crystal & space group & case & theory & result \\
\hline
Rh$_{3}$Cr$_{2}$ & I4/mmm, #139 & - & PET-OMat-S (machine-learned potential) & lowest Γ-point phonon frequency excluding acoustic modes (imaginary reported as negative) 106.2 cm^-1 \\
Cu$_{3}$V$_{4}$LuO$_{12}$ & Im$\bar{3}$, #204 & - & GAM & magnetic moment 0.10 μB/atom \\
CaZrWO6 & P312 & - & GGA-PBEsol & ε$_{s}$ 20.8 \\
TiMnIrRu & F-43m & - & HSE & magnetic moment 1.05 μB/atom \\
Ga5P2As3 & I-4m2 & - & GGA-PBEsol & m$_{e}$* 0.06 mₑ \\
C$_{4}$H$_{10}$O & P1, #1 & at 1.5 GPa & rVV10 & computed minimum direct band gap 5.926 eV \\
cubic VSrO$_{3}$ & - & +4.5% shear strain between [110] and [001] & HSE & magnetic moment 0.20 μB/atom \\
SrBa$_{3}$O$_{4}$ & Cmmm, #65 & - & MGGAC & hole effective mass (harmonic mean over directions) 1.021 mₑ \\